Ta3TiW4 in Im-3m, #229 by r²SCAN => magnetic moment per atom 0.00 μ_B/atom
Cd2In3O12Sn3 in R3, #146 by GGA-PBEsol => magnetic moment per atom 0.00 μ_B/atom
B2FeMn2 in Pmmn, #59 by r²SCAN => magnetic moment per atom 1.34 μ_B/atom
CuSnZr in P6_3mc, #186 by r2SCAN+rVV10 => magnetic moment per atom 0.00 μ_B/atom
Ca4Sb3Sn in P3m1, #156 by r²SCAN => magnetic moment per atom 0.00 μ_B/atom
Co2Fe3Mn3Ni4 in P4mm, #99 by r²SCAN => magnetic moment per atom 2.32 μ_B/atom
N4Si2Zr in R-3m, #166 by r²SCAN => magnetic moment per atom 0.00 μ_B/atom
δ-elemental chromium by r²SCAN => magnetic moment per atom 0.00 μ_B/atom
Al2Co7Fe11 in P-4m2, #115 by r²SCAN => magnetic moment per atom 1.99 μ_B/atom
B6TiVW in P-6m2, #187 by r²SCAN => magnetic moment per atom 0.00 μ_B/atom
W6RuC7 in R3m by r²SCAN => magnetic moment per atom 0.00 μ_B/atom
Na7CuTa4Sb4O24 in P-4 by r²SCAN => magnetic moment per atom 0.00 μ_B/atom